DFT results

| crystal | space group | functional | net magnetization [μB per atom] |
|---|---|---|---|
| Ni2Pd | P-6m2 | AM05 | 0.56 |
| CsCuVN2 | P-4m2 | LAK | 0.20 |